Calculated properties

GGA-PBEsol gives Nb5 cluster adsorbed on clean alpha-Al2O3(0001) (lowest-energy structure found, unreacted with the surface) (remark: the same calculation in r2SCAN+rVV10 missed its lab check; the flat form isn't level) an energy released per atom when isolated adatoms aggregate into the cluster (positive if exothermic) of 2.17 eV, a ΔE for detaching one adatom to infinite separation on the surface of 3.01 eV, an excess energy per atom relative to the bulk metal of 2.04 eV and an energy required to break up into separate 3- and 2-atom clusters on the surface of 3.65 eV.
rev-vdW-DF2//r2SCAN+rVV10 gives the reaction Fe(hfac)2* + F* + Hhfac(g) → Fe(hfac)3* + HF(g) at a top Fe atom (originally bonded to 5 F) on FeF3(01-12) at its fivefold site (1.33 nm² cell) (remark: not checked against measurements; a state may be metastable; crowded by its periodic images) a reaction energy of the ligand's uptake of 0.12 eV.
HSE06 on r2SCAN geometries predicts that an O atom (bonded to 1 In and 3 Zn; to 1 In and 2 Zn without the defect; 3.84 Å from the defect) at interstitial H (charge +1; as a hydroxyl; nearest metals Zn at 2.4 Å, Zn at 2.4 Å, In at 2.6 Å, Ga at 2.7 Å and In at 2.9 Å) in In-Ga-Zn oxide (amorphous, 5:1:6 metal atomic ratio) (remark: such values missed their lab check; a learned potential made the glass) has a C_Q(¹⁷O) of 1.85 MHz.
r²SCAN gives an In atom (with a share of the trapped electrons; neighbours O at 2.11, 2.17, 2.17 and 2.62 Å; nearest metal In at 2.78 Å; 3.29 Å from the defect) at interstitial H (charge -1; as a hydroxyl; nearest metals In at 2.7 Å, In at 2.7 Å, In at 2.9 Å, In at 3.3 Å and In at 3.3 Å) in amorphous ternary oxide containing indium and zinc in a mole ratio of 5 to 1 (remark: not checked against measurements; a learned potential made the glass; metals trap two of the electrons, and in HSE06 such forms are almost never as stable as charge +1; includes a lasting rearrangement of the glass; without the cell's charged background, about 0.2 eV higher per unit of positive charge; with the core hole its sign may differ) an initial-state chemical shift of the In 1s binding energy from its mean in the defect-free film of 0.18 eV and a change in the atom's initial-state In 1s binding energy on introducing the defect of 0.50 eV.
HSE06 gives a V_O–F pair near the monoclinic HfO2(001)/amorphous SiO2 heterointerface (0.2 Å from interface 1, on the monoclinic HfO2 side) (remark: one site in one model; the defect moves or rebonds away from this site; includes a wider rearrangement of the stack; its depth differs with its charge; not checked against measurements) a binding energy Eb referenced to an isolated F atom, positive for a bound state, with the defect charge unchanged at +1 of 7.02 eV, a binding energy Eb referenced to an isolated F atom, positive for a bound state, with the defect charge unchanged at -1 of 6.21 eV, a binding energy (positive if bound) relative to a free F atom (Fermi level at the VBM of monoclinic HfO2) of 0.61 eV, a binding energy (positive if bound) relative to a free F atom (Fermi level at mid-gap of monoclinic HfO2) of 3.45 eV and a binding energy (positive if bound) relative to a free F atom (Fermi level at the CBM of monoclinic HfO2) of 6.10 eV.
r²SCAN predicts that a Zn atom (bonded to 4 O; 2.77 Å from the defect) at an O vacancy with one H 4.0 Å away (charge -1; as H on metal; the missing O was bonded to 2 In and 2 Zn; the metals nearest to the vacant site are Ga at 1.6 Å, In at 1.6 Å, Zn at 2.1 Å, Ga at 3.2 Å and Zn at 3.4 Å) in In-Ga-Zn oxide (amorphous, 3:1:1 metal atomic ratio) (remark: not checked against measurements; a learned potential made the glass; it may ionize in a larger cell; metals trap two of the electrons, and in HSE06 such forms are almost never as stable as charge +1; without the cell's charged background, about 0.2 eV higher per unit of positive charge; with the core hole its sign may differ) has an initial-state chemical shift of the Zn 1s binding energy from its mean in the defect-free film of -0.30 eV and a change in the atom's initial-state Zn 1s binding energy on introducing the defect of -0.22 eV.
r2SCAN ΔSCF on r2SCAN+rVV10 geometries gives a C atom (in a molecule with no bond to the surface; bonded to 2 H and 2 C; 1.5 Å above the adsorbate-free surface's top heavy atom) of intact adsorbed Ru(EtCp)2 on a-Si3N4 with 4.3 NH2/nm² and 4.3 NH/nm² (areal coverage of 0.86 per square nanometer) (remark: its lab check passed, but had no case like this; one small patch, and a learned potential made the glass; the surface is metastable, as it has a lower form) a C 1s BE (vs. E_vac of the adsorbate-free surface, one-point calibration to experiment) of 288.99 eV.
r2SCAN+rVV10 gives monoclinic (P21/c) ZrO2 (clamped to the polar phase's (011) plane at -2% biaxial strain, in its own lowest orientation) a σ∥ (mean in-plane stress, tensile positive) of 4.0 GPa.
ωB97M-V/SMD//B3LYP-D4 predicts that the aqueous cleavage of the Ti-O bond of Ti(OH)3-OTi(OH)3 (a cluster model of TiO2) by H3PO4 (4 further explicit waters, etchant at 1 mol/L, a path on which the metal first binds the new group) (remark: this method missed its lab check; a lower path may exist; the metal has fewer neighbors than in many solids, so may react far more easily than its film; the metal may hold too few waters; ωB97M-V's barriers on metals are below measured ones; forms with a further bridge, which can be much lower, were left out) has a gas-phase electronic component of the free-energy barrier at 25 °C of 94.8 kJ/mol, a ΔΔG‡_solv (continuum model, 25 °C) of -45.9 kJ/mol, a zero-point vibrational energy (ZPVE) contribution to the Gibbs energy of activation at 25 °C of -2.6 kJ/mol, a ΔH_therm contribution to ΔG‡(25 °C) of -1.1 kJ/mol and a ΔG‡ − ΔH‡ at 25 °C (entropic term, −TΔS‡) of 1.3 kJ/mol.
rev-vdW-DF2 gives the decomposition of Ni(CH2CHCH2)2* to Ni(CH2CHCH2)(CH2CHCH)* + H* over silicon-terminated NiSi2(111) with preadsorbed chlorine (7.8 atoms/nm²) (surface cell area 1.15 nm²) (remark: the surface itself rearranges; the layer rearranges into a higher form than its reference, and a lower one may exist) a C-H bond length in the transition state (breaking bond) of 1.74 Å, a magnitude of the imaginary vibrational wavenumber at the saddle point, slab kept rigid of 693 cm-1, a Bader charge on the adsorbate in the transition state (net) of -0.28 e and a zero-point energy correction to the forward activation energy of -0.18 eV.
r2SCAN on HSE06 geometries gives Co on Ti's site in tetragonal SrTiO3 (I4/mcm) (charge 0, spin 1/2, about C1 symmetry, nucleus: Co with 6 O at 1.82 to 1.95 Å, part of the defect and with the most spin) (remark: some of the distortion may be the host's own) a net spin within the atom's Voronoi cell of 0.833 electrons.
r2SCAN with HSE06 band edges predicts that a N-for-O substitution (NO) in ZrSiO4 (I41/amd) (atoms exchanged with reservoirs of the pure elements) (remark: not checked against measurements) has a midgap formation energy of 4.61 eV and an equilibrium charge state for a mid-gap Fermi level of -1 e.